According to r²SCAN+U, CoLi2Na2TeO6 (space group C2) has an energy above the hull (EAH) of 1 meV per atom, a mass per unit volume of 4.53 g/cm^3 and a heat of formation with spin-orbit effects included of -1.791 eV per atom.

According to r²SCAN+rVV10, AlCaKTe3 (space group Cmcm) has an energy above the hull (EAH) of 35 meV per atom, a cohesive energy per atom of 3.64 eV per atom, a mass per unit volume of 3.97 g/cm^3 and a heat of formation with spin-orbit effects included of -1.234 eV per atom.

At the r²SCAN+rVV10 level, NpBa2Rb3Te6 (space group C2/m) shows an energy above the hull (EAH) of 77 meV per atom, a cohesive energy per atom of 3.69 eV per atom, a mass per unit volume of 4.99 g/cm^3 and a heat of formation with spin-orbit effects included of -1.455 eV per atom.

According to r²SCAN+rVV10, KLiThTe3 (space group Cmcm) has an energy above the hull (EAH) of 0.0 meV per atom, a cohesive energy per atom of 4.13 eV per atom, a mass per unit volume of 5.38 g/cm^3 and a heat of formation with spin-orbit effects included of -1.390 eV per atom.